Calculated properties

Q: What does SevenNet-l3i5+D3(BJ) (machine-learned potential) give for a sheet of Bi2SSeTe in R3m (1 layer)?
A: The formation energy from the elements is -0.32 eV atom⁻¹.

Task: estimate the PBE result for substitutional niobium on the titanium site in TiSiC2 in R3m, No. 160 (1 in 7).
Answer: calculated maximum gap around the Fermi energy 1.199 eV and calculated highest occupied to lowest unoccupied eigenvalue gap 0.000 eV

Q: What does PBEsol give for a neutral interstitial hydrogen atom in ordered GaAs0.75Sb0.25 in Amm2, No. 38 (32-atom cell, from the pure elements) (remark: doubtful)?
A: The E_form is 1.28 eV.

Task: estimate the PBEsol result for the (110) surface of MnFeCo2 in P4mm (5.1 Å film).
Answer: surface energy 3.15 J/m2

Q: What does SevenNet-0 (machine-learned potential) give for substitutional arsenic on the tin site in Y2Al3SnSi in Cm, No. 8 (1 in 4)?
A: The substitutional energy is -0.95 eV.

Task: estimate the PBEsol result for the (111) surface of fluorite-type CoSi2 in Fm-3m (15.4 Å film).
Answer: N(E) within ~0.2 eV of E_F 0.458 states/eV per atom

Task: estimate the r2SCAN result for Sc2Ge2Se5 in P-3m1, No. 164 (remark: doubtful: it includes the strain energy of another functional's geometry).
Answer: formation energy from the elements -1.10 eV atom⁻¹

Task: estimate the GFN1-xTB (tight binding) result for a neutral interstitial copper atom in ordered Ge0.1Si0.9 in Cm, No. 8 (30-atom cell).
Answer: calculated maximum gap around the Fermi energy 0.351 eV and calculated highest occupied to lowest unoccupied eigenvalue gap 0.000 eV

Task: estimate the PBEsol result for Si substituting for P in TiP2O7 in Pa-3 (1 in 8).
Answer: total spin magnetic moment of the cell 1 μB and maximum local spin moment 0.131 μB

Task: estimate the PBE result for ordered Hf0.5Zr0.25Ti0.25O2 in P-42m, No. 111.
Answer: volumetric mass density 7.890 g/cm3, nearest-neighbor distance averaged over all atoms 2.005 angstrom, lattice parameter a 5.079 angstrom, c 5.092 angstrom, average bond length from Zr to its 4 closest atoms 2.119 angstrom and average bond length from Ti to its 4 closest atoms 1.870 angstrom

Q: What does r2SCAN give for substitutional iron on the hafnium site in ordered Ba0.5Sr0.5HfO3 in Cmmm, No. 65 (12.5% Fe) (remark: doubtful)?
A: The total spin magnetic moment of the cell is 4 μB and the maximum local spin moment is 3.181 μB.

Task: estimate the r²SCAN+rVV10 result for α-Sr2VO4.
Answer: N(E) within ~0.2 eV of E_F 0.282 states/eV per atom, DOS spin polarization near E_F 96.74 % and maximum local spin moment 0.996 μB